First-principles data

[DFT-r2SCAN] amorphous-phase In2O3, O atom (bonded to 4 In; 3.49 Å from the defect) (the lower in shift of 2 such) at interstitial H (charge +1; as a hydroxyl; nearest metals In at 2.4 Å, In at 2.4 Å, In at 2.8 Å, In at 2.9 Å and In at 3.3 Å) (remark: not checked against measurements; a learned potential made the glass; without the cell's charged background, about 0.2 eV higher per unit of positive charge; with the core hole its sign may differ): initial-state O 1s binding energy relative to the average for oxygen in the defect-free film = -0.10 eV, defect-induced initial-state shift in the O 1s binding energy of the same atom = 0.08 eV
[DFT-r2SCAN] InGaZnO4 in a low-density amorphous state at 4.75 g/cm³, O atom (bonded to 1 In, 1 Ga and 2 Zn; to 1 In, 1 Ga and 1 Zn without the defect; 3.66 Å from the defect) at interstitial H (charge -1; as a hydroxyl; nearest metals Zn at 2.5 Å, Zn at 2.5 Å, Zn at 3.2 Å, Ga at 3.6 Å and In at 3.6 Å) (remark: not checked against measurements; a learned potential made the glass; metals trap two of the electrons, and in HSE06 such forms are almost never as stable as charge +1; without the cell's charged background, about 0.2 eV higher per unit of positive charge; with the core hole its sign may differ): initial-state O 1s binding energy relative to the average for oxygen in the defect-free film = -0.44 eV, defect-induced initial-state shift in the O 1s binding energy of the same atom = -0.35 eV
[DFT-r2SCAN] amorphous ternary oxide containing indium and gallium in a mole ratio of 1 to 1, O atom (bonded to 2 In and 1 Ga; 2.86 Å from the defect) at an O vacancy holding two H (charge 0; as two H on metals; the missing O was bonded to 1 In and 2 Ga; nearest metals Ga at 1.9 Å, Ga at 2.0 Å, In at 2.2 Å, In at 3.2 Å and Ga at 3.2 Å) (remark: not checked against measurements; a learned potential made the glass; with the core hole its sign may differ): initial-state O 1s binding energy relative to the average for oxygen in the defect-free film = -0.25 eV, defect-induced initial-state shift in the O 1s binding energy of the same atom = -0.10 eV
[DFT-r2SCAN] amorphous oxide with a metal composition of In:Ga:Zn = 5:1:3, O atom (bonded to 1 In and 2 Zn; to 2 In and 2 Zn without the defect; 3.71 Å from the defect) at an O vacancy holding two H (charge +2; as one H on metal and a hydroxyl; the missing O was bonded to 2 In and 1 Zn; nearest metals In at 2.0 Å, In at 2.1 Å, Zn at 2.3 Å, In at 3.2 Å and Zn at 3.3 Å) (remark: not checked against measurements; a learned potential made the glass; without the cell's charged background, about 0.2 eV higher per unit of positive charge; with the core hole its sign may differ): initial-state O 1s binding energy relative to the average for oxygen in the defect-free film = 0.08 eV, defect-induced initial-state shift in the O 1s binding energy of the same atom = -0.13 eV
[DFT-r2SCAN] amorphous Ga-Zn oxide (Ga:Zn = 1:5), O atom (bonded to 4 Zn; 2.99 Å from the defect) at an O vacancy (charge 0; the missing O was bonded to 4 Zn; nearest metals Zn at 1.6 Å, Zn at 1.7 Å, Zn at 1.7 Å, Zn at 1.9 Å and Zn at 3.7 Å) (remark: not checked against measurements; a learned potential made the glass; with the core hole its sign may differ): initial-state O 1s binding energy relative to the average for oxygen in the defect-free film = 0.21 eV, defect-induced initial-state shift in the O 1s binding energy of the same atom = 0.04 eV
[DFT-r2SCAN] amorphous ternary oxide containing indium and gallium in a mole ratio of 3 to 1, O atom (bonded to 1 In and 2 Ga; to 2 In and 2 Ga without the defect; 2.62 Å from the defect) at an O vacancy (charge 0; the missing O was bonded to 1 In and 2 Ga; nearest metals Ga at 1.5 Å, In at 1.9 Å, Ga at 2.4 Å, Ga at 2.7 Å and Ga at 3.5 Å) (remark: not checked against measurements; a learned potential made the glass; with the core hole its sign may differ): initial-state O 1s binding energy relative to the average for oxygen in the defect-free film = 0.74 eV, defect-induced initial-state shift in the O 1s binding energy of the same atom = 0.27 eV
[DFT-r2SCAN] amorphous oxide with a metal composition of In:Ga:Zn = 3:1:1, O atom (bonded to 2 In and 2 Ga; to 2 In and 1 Ga without the defect; 3.44 Å from the defect) at an O vacancy holding one H (charge -1; as H on metal; the missing O was bonded to 2 In and 1 Zn; nearest metals Ga at 1.1 Å, Zn at 1.8 Å, Zn at 2.0 Å, In at 3.3 Å and Zn at 3.4 Å) (remark: not checked against measurements; a learned potential made the glass; it may ionize in a larger cell; metals trap two of the electrons, and in HSE06 such forms are almost never as stable as charge +1; without the cell's charged background, about 0.2 eV higher per unit of positive charge; with the core hole its sign may differ): initial-state O 1s binding energy relative to the average for oxygen in the defect-free film = 0.63 eV, defect-induced initial-state shift in the O 1s binding energy of the same atom = 0.00 eV
[DFT-r2SCAN] amorphous oxide with a metal composition of In:Ga:Zn = 4:2:3, O atom (bonded to 1 In, 1 Ga and 1 Zn; 3.12 Å from the defect) at an O vacancy holding one H (charge +1; as H on metal; the missing O was bonded to 3 In and 1 Zn; nearest metals In at 2.1 Å, In at 2.3 Å, Zn at 2.3 Å, In at 2.4 Å and Zn at 3.2 Å) (remark: not checked against measurements; a learned potential made the glass; without the cell's charged background, about 0.2 eV higher per unit of positive charge; with the core hole its sign may differ): initial-state O 1s binding energy relative to the average for oxygen in the defect-free film = 0.33 eV, defect-induced initial-state shift in the O 1s binding energy of the same atom = 0.22 eV
[DFT-r2SCAN] amorphous oxide with a metal composition of In:Ga:Zn = 2:3:1, O atom (bonded to 2 Ga and 1 Zn; 3.98 Å from the defect) at interstitial H (charge +1; as a hydroxyl; nearest metals Ga at 2.6 Å, Zn at 2.6 Å, Ga at 2.6 Å, Ga at 2.9 Å and Ga at 3.3 Å) (remark: not checked against measurements; a learned potential made the glass; without the cell's charged background, about 0.2 eV higher per unit of positive charge; with the core hole its sign may differ): initial-state O 1s binding energy relative to the average for oxygen in the defect-free film = 0.07 eV, defect-induced initial-state shift in the O 1s binding energy of the same atom = 0.30 eV
[DFT-r2SCAN] amorphous ternary oxide containing indium and zinc in a mole ratio of 1 to 2, O atom (bonded to 2 In and 2 Zn; 2.89 Å from the defect) at interstitial H (charge -1; as a hydroxyl; nearest metals Zn at 2.5 Å, Zn at 2.5 Å, Zn at 2.7 Å, In at 2.9 Å and Zn at 3.1 Å) (remark: not checked against measurements; a learned potential made the glass; it may ionize in a larger cell; metals trap two of the electrons, and in HSE06 such forms are almost never as stable as charge +1; includes a lasting rearrangement of the glass; without the cell's charged background, about 0.2 eV higher per unit of positive charge; with the core hole its sign may differ): initial-state O 1s binding energy relative to the average for oxygen in the defect-free film = 0.52 eV, defect-induced initial-state shift in the O 1s binding energy of the same atom = -0.20 eV
[DFT-r2SCAN] amorphous oxide with a metal composition of In:Ga:Zn = 1:3:2, O atom (bonded to 1 In, 1 Ga and 1 Zn; 3.51 Å from the defect) at interstitial H (charge -1; as H on metal; nearest metals Zn at 1.6 Å, Ga at 1.8 Å, Zn at 2.8 Å, Zn at 2.9 Å and Ga at 2.9 Å) (remark: not checked against measurements; a learned potential made the glass; usually not the lowest form at this charge; without the cell's charged background, about 0.2 eV higher per unit of positive charge; with the core hole its sign may differ): initial-state O 1s binding energy relative to the average for oxygen in the defect-free film = -0.28 eV, defect-induced initial-state shift in the O 1s binding energy of the same atom = 0.00 eV
[DFT-r2SCAN] amorphous In-Ga-Zn oxide (In:Ga:Zn = 4:1:1), O atom (bonded to 2 In and 1 Ga; 3.84 Å from the defect) at interstitial H (charge -1; as H on metal; nearest metals In at 1.8 Å, In at 2.0 Å, In at 2.9 Å, In at 3.0 Å and Ga at 3.0 Å) (remark: not checked against measurements; a learned potential made the glass; usually not the lowest form at this charge; without the cell's charged background, about 0.2 eV higher per unit of positive charge; with the core hole its sign may differ): initial-state O 1s binding energy relative to the average for oxygen in the defect-free film = -0.29 eV, defect-induced initial-state shift in the O 1s binding energy of the same atom = -0.04 eV
[DFT-r2SCAN] amorphous oxide with a metal composition of In:Ga:Zn = 2:1:3, O atom (neighbours Zn at 2.01 Å (which has 4 O), In at 2.14 Å (5 O), In at 2.14 Å (5 O), In at 2.37 Å (5 O)), quenched sample no. 2, free of defects (remark: not checked against measurements; a learned potential made the glass): initial-state O 1s binding energy relative to the average for oxygen in the defect-free film = 0.16 eV
[DFT-r2SCAN] amorphous oxide with a metal composition of In:Ga:Zn = 1:1:2, O atom (bonded to 2 In and 2 Zn; 2.74 Å from the defect) at an O vacancy holding one H (charge -1; as H on metal; the missing O was bonded to 1 In, 1 Ga and 2 Zn; nearest metals In at 1.7 Å, In at 2.1 Å, Zn at 2.2 Å, Ga at 2.7 Å and Zn at 3.2 Å) (remark: not checked against measurements; a learned potential made the glass; metals trap two of the electrons, and in HSE06 such forms are almost never as stable as charge +1; includes a lasting rearrangement of the glass; without the cell's charged background, about 0.2 eV higher per unit of positive charge; with the core hole its sign may differ): initial-state O 1s binding energy relative to the average for oxygen in the defect-free film = 0.19 eV, defect-induced initial-state shift in the O 1s binding energy of the same atom = 0.04 eV
[DFT-r2SCAN] amorphous In-Ga-Zn oxide (In:Ga:Zn = 5:1:6), O atom (bonded to 1 In and 3 Zn; 2.51 Å from the defect) at interstitial H (charge -1; as H on metal; nearest metals Zn at 1.7 Å, Zn at 1.7 Å, Zn at 1.8 Å, In at 2.9 Å and Zn at 3.3 Å) (remark: not checked against measurements; a learned potential made the glass; usually not the lowest form at this charge; includes a lasting rearrangement of the glass; without the cell's charged background, about 0.2 eV higher per unit of positive charge; with the core hole its sign may differ): initial-state O 1s binding energy relative to the average for oxygen in the defect-free film = -0.29 eV, defect-induced initial-state shift in the O 1s binding energy of the same atom = -0.41 eV
[DFT-r2SCAN] amorphous oxide with a metal composition of In:Ga:Zn = 10:1:1, O atom (bonded to 3 In and 1 Zn; 2.84 Å from the defect) at interstitial H (charge +1; as a hydroxyl; nearest metals Zn at 2.4 Å, In at 2.6 Å, Ga at 2.6 Å, In at 2.7 Å and In at 2.8 Å) (remark: not checked against measurements; a learned potential made the glass; without the cell's charged background, about 0.2 eV higher per unit of positive charge; with the core hole its sign may differ): initial-state O 1s binding energy relative to the average for oxygen in the defect-free film = 0.20 eV, defect-induced initial-state shift in the O 1s binding energy of the same atom = 0.04 eV
[DFT-r2SCAN] amorphous-phase Ga2O3, O atom (bonded to 3 Ga; 2.76 Å from the defect) at interstitial H (charge +1; as a hydroxyl; nearest metals Ga at 2.4 Å, Ga at 2.5 Å, Ga at 2.8 Å, Ga at 3.3 Å and Ga at 3.3 Å) (remark: not checked against measurements; a learned potential made the glass; includes a lasting rearrangement of the glass; without the cell's charged background, about 0.2 eV higher per unit of positive charge; with the core hole its sign may differ): initial-state O 1s binding energy relative to the average for oxygen in the defect-free film = -0.34 eV, defect-induced initial-state shift in the O 1s binding energy of the same atom = -0.44 eV
[DFT-r2SCAN] amorphous oxide with a metal composition of In:Ga:Zn = 1:1:4, O atom (bonded to 1 In and 3 Zn; 3.52 Å from the defect) at an O vacancy (charge +2; the missing O was bonded to 1 In and 3 Zn; nearest metals In at 2.0 Å, Zn at 2.4 Å, Zn at 2.4 Å, Zn at 2.5 Å and Zn at 3.1 Å) (remark: not checked against measurements; a learned potential made the glass; without the cell's charged background, about 0.2 eV higher per unit of positive charge; with the core hole its sign may differ): initial-state O 1s binding energy relative to the average for oxygen in the defect-free film = 1.13 eV, defect-induced initial-state shift in the O 1s binding energy of the same atom = 0.57 eV